A neutral W-on-Ti antisite in TiWAl6 (P4/mmm) (32-atom cell) was studied in GGA-PBE, where its average outward displacement of the defect's nearest neighbors equals 0.005 angstrom and its largest displacement of a host atom equals 0.044 angstrom.
Within GGA-PBE, the V_{Ti}^{×} defect in lithium niobate-type TiFeO3 (simulation box of 40 atoms) is found to have an average outward displacement of the defect's nearest neighbors of 0.197 angstrom and a largest displacement of a host atom of 0.269 angstrom.
Within GGA-PBE, a neutral Ga vacancy in Cu2Ga2SSe3 (C2) (32-atom cell) is found to have an average outward displacement of the defect's nearest neighbors of -0.096 angstrom and a largest displacement of a host atom of 0.179 angstrom.
Within GGA-PBE, the V_{O}^{×} defect (site 2 of 4) in Ga2SiO5 (Pnma) (simulation box of 32 atoms) is found to have an average outward displacement of the defect's nearest neighbors of -0.348 angstrom and a largest displacement of a host atom of 0.507 angstrom.
Within GGA-PBEsol, the V_{In}^{×} defect in YScInN3 (P3m1) (simulation box of 24 atoms) is found to have an average outward displacement of the defect's nearest neighbors of 0.118 angstrom and a largest displacement of a host atom of 0.130 angstrom.
The Al_{Ga}^{×} defect in GaAl4N5 (R3m) (simulation box of 40 atoms) was studied in GGA-PBEsol, where its average outward displacement of the defect's nearest neighbors equals -0.044 angstrom and its largest displacement of a host atom equals 0.051 angstrom.
Within rev-vdW-DF2, the Mo_{Se}^{×} defect (site 2 of 3) in TaMoSe3Te (P3m1) (simulation box of 24 atoms) is found to have an average outward displacement of the defect's nearest neighbors of -0.204 angstrom and a largest displacement of a host atom of 0.206 angstrom.
Within GGA-PBEsol, the Si_{Mg}^{×} defect in MgSiN2 (P3m1) (simulation box of 36 atoms) is found to have an average outward displacement of the defect's nearest neighbors of -0.205 angstrom and a largest displacement of a host atom of 0.278 angstrom.